rev-vdW-DF2 run on bare TiN(100) surface, ordered monolayer of the carboxylic acid C9H18O2 (R-COOH → RCOO* + ½ H2, R = octyl), Γ = 3.74 molecules nm⁻², 1/cell (remark: this kind of calculation missed its lab check) finished: SAM thickness (uncoated surface's top atom to molecules' top atom, H atoms excluded) = 9.5 Å
HSE06 (partly with r2SCAN force constants) + T-matrix and Boltzmann transport run on rutile SnO2 in P42/mnm, Sb on Sn's site, charge +1, no free-carrier scattering, 1e20 defects/cm³, 300 K, relaxation-time approximation (remark: the same calculation in r2SCAN missed its lab check on dopants that give free carriers; the defect's scattering is probably a little low) finished: phonon frequency at 50% cumulative lattice thermal conductivity = 3.0 THz, MFP at the 50% point of the phonon thermal conductivity accumulation function = 86 nm
one-shot HSE06 on r2SCAN+rVV10 orbitals and geometries run on a free-standing (110) film of 3 cation layers cut from α-PbO2-type (Pbcn) TiO2, indexed on a 4.5 × 5.5 × 4.9 Å cell, bare (remark: this method missed its lab check; the k-mesh can miss a band edge) finished: ionization energy from the bulk VBM averaged over both surfaces = 8.17 eV
r2SCAN+rVV10 run on single Li adatom on a free-standing pristine hexagonal SiO2 bilayer, at the first-order saddle point of the penetration path finished: out-of-plane distance from the centre plane of the sheet = 0.78 Å, Bader effective charge of Li, positive for electron loss = 0.47 e, local magnetic moment on the Li atom from Hirshfeld partitioning = 0.29 μ_B, total magnetisation = 1 μ_B, shortest lithium–oxygen distance = 2.24 Å, shortest lithium–silicon distance = 2.68 Å
ωB97X-D3(BJ) run on the product complex of the gas-phase reaction Si(CH3)3(NHSi(CH3)3) + HOSiH2OSiH2OH → Si(CH3)3(OSiH2OSiH2OH) + Si(CH3)3(NH2), singlet; second reactant: a molecular model of a pair of neighbouring silanols; surface modeled: silica finished: H-N bond distance (bond that forms during the reaction) = 1.02 Å, H–N Mayer BO (bond made in the reaction) = 0.93
r2SCAN+rVV10 run on organosilicate glass (SiCOH) with CH2 as a quarter of its bridges (modelled as Si32C16O48H32), one HCl molecule, at one cell's bottleneck, in a ring of 9 Si, 3 C and 6 O atoms, centred 0.81 Å from the nearest atom of the undisturbed glass, closest contact H to O 1.61 Å (remark: the glass is a bond-switching model; the top is approximate, as no saddle converged) finished: hop length = 6.9 Å, largest shift in position of a glass atom from before to after the hop = 0.2 Å, hopping barrier for that one jump from its shallower minimum, using coarser settings = 1.42 eV, single-hop migration barrier from the deeper site (coarser settings) = 1.52 eV
LAK on r2SCAN geometries run on amorphous ternary oxide containing indium and gallium in a mole ratio of 1 to 1, H atom (neighbours Ga at 1.64 Å (which has 3 O), In at 2.02 Å (5 O); nearest O at 2.52 and 2.60 Å; H at 2.21 Å) at an O vacancy holding two H (charge 0; as two H on metals; the missing O was bonded to 1 In and 2 Ga; nearest metals Ga at 1.9 Å, Ga at 2.0 Å, In at 2.2 Å, In at 3.5 Å and Ga at 3.7 Å) (remark: such values missed their lab check, which had only other elements; a learned potential made the glass) finished: ²H quadrupolar coupling constant (C_Q) = 0.085 MHz, quadrupolar asymmetry = 0.09
binary-encounter-Bethe (BEB) theory on Hartree-Fock orbitals with an ωB97M-V threshold run on gaseous GeHI, name: iodogermylene (remark: not checked against measurements) finished: Maxwellian EII rate coefficient at kT_e = 2 eV = 6.4e-16 m³/s, Maxwellian EII rate coefficient at kT_e = 3 eV = 4.3e-15 m³/s, Maxwellian EII rate coefficient at kT_e = 5 eV = 2.3e-14 m³/s, Maxwellian EII rate coefficient at kT_e = 10 eV = 9.4e-14 m³/s
r2SCAN ΔSCF on r2SCAN+rVV10 geometries run on bare AlN(10-10) surface, N atom (bonded to 2 C and Si, and to Al of the surface; one of 2 alike) of intact adsorbed SiH(NMe2)3, 1.08 nm⁻² coverage (remark: not checked against measurements; at best metastable, as a reacted form is lower) finished: N 1s core-level shift relative to N bonded to 2 C and Si in gas-phase SiH(NMe2)3 = 1.70 eV, N 1s BE shift (initial-state only, vs. N bound to 2 C and Si in (Me2N)3SiH gas) = 3.10 eV, final-state (screening) part of the N 1s shift (relative to N bonded to 2 C and Si in gaseous SiH(NMe2)3) = -1.40 eV
ωB97X-D3(BJ) run on gaseous CaCl2⁻, doublet, anion of: calcium dichloride finished: harmonic frequency ω_1 (of 3 modes, lowest first) = 77 1/cm, harmonic frequency ω_2 (of 3 modes, lowest first) = 286 1/cm, harmonic frequency ω_3 (of 3 modes, lowest first) = 341 1/cm
RPBE ΔSCF on r2SCAN+rVV10 geometries run on Ru(0001), with a quarter layer of O in hcp hollows (2×2), P atom (bonded to 3 H, and to Ru of the surface) of intact adsorbed PH3, coverage 0.99 per nm² (remark: not checked against measurements; at best metastable, as a reacted form is lower) finished: P 2p3/2 chemical shift from phosphorus bonded to 3 H in the free PH3 molecule, vacuum-referenced by adding the adsorbate-free surface's work function = -1.50 eV
HSE06 + a hydrogenic model with r2SCAN's band mass run on zinc-blende InP in F-43m, S on P's site (remark: this method missed its lab check) finished: (+1/0) donor level above the valence band = 1.42 eV, (+1/0) donor level below the conduction band = 0.00 eV [experiment: InP (F-43m): defect level below the conduction band 7 meV, or 0.007 eV (for S, donor)]
DFT (r2SCAN) run on Al3Sc in Pm-3m, free-standing 0.8 nm diameter [100] nanowire, 12 atoms per repeat, as Al9Sc3, 300 K, current along the wire (remark: not checked against measurements; another spin state competes) finished: ballistic conductance for a Fermi level shift of -0.2 eV = 2.46 G₀, ballistic conductance for a Fermi level shift of -0.1 eV = 3.25 G₀, ballistic conductance for a Fermi level shift of +0.1 eV = 3.56 G₀, ballistic conductance for a Fermi level shift of +0.2 eV = 3.82 G₀
scalar-relativistic r2SCAN run on neutral Cu atom interacting with a neutral Cs atom in vacuum, lowest-energy spin-unrestricted solution found (remark: the basis may hold a barely bound electron too tightly) finished: net number of unpaired electrons at 0.4 Å = 0.00
LAK on r2SCAN geometries run on SiGe (F-43m) with N on 3.12% of the Si sites (7.3×10²⁰ cm⁻³), ordered alloy, periodic array of neutral dopants, at the undoped r2SCAN lattice, no spin-orbit coupling (remark: not checked against measurements) finished: relative conduction band velocity at EF assuming one electron per dopant (doped over undoped, with the dopant-array band-folding correction) = 0.88, unfolded conduction-band spectral weight at the Fermi level expected for one electron per dopant = 67 %, site-projected CB weight on N (at the filling level for 1 electron/dopant) = 4.6 %, wavefunction weight of the undoped conduction band on the replaced atom, at the nominal Fermi level for one electron per impurity atom = 1.5 %
DFT (r2SCAN) run on Pt2B in No. 194 (remark: the lattice has imaginary phonons at 295 K in one or more functionals) finished: unit cell dimension a = 2.928 Å, unit-cell parameter c = 10.334 Å